DFT results

At the LDA level, Ni₃Cu₃Sn₂ intermetallic (No. 6) (+1.5% biaxial strain in the (001) plane) shows an average volume per atom of 12.9 Å³/atom. According to PBEsol, cadmium zinc selenide (Cd₃ZnSe₄) (No. 156) (+1.5% uniaxial strain along [11-20]) has an average volume per atom of 26.7 Å³/atom. According to Stillinger-Weber (force field), HgZn₄S₃Se₂ (No. 8) (+1% biaxial strain in the (0001) plane) has an average volume per atom of 22.2 Å³/atom. At the MACE-MPA-0 (machine-learned potential) level, GeSi₃O₈ (No. 5) shows an average volume per atom of 15.7 Å³/atom. According to r2SCAN, sodium lanthanum zirconium oxide (NaLaZr₂O₆) (No. 65) has an average volume per atom of 13.6 Å³/atom. At the PBE level, PdNiGeSi (No. 6) shows an average volume per atom of 14.5 Å³/atom. According to PET-MAD-S 1.6 (machine-learned potential), NiAgCu2 (I-4m2) has an average volume per atom of 12.7 Å³/atom. According to r2SCAN, zinc tin nitride (ZnSnN₂) (No. 29) has an average volume per atom of 13.7 Å³/atom.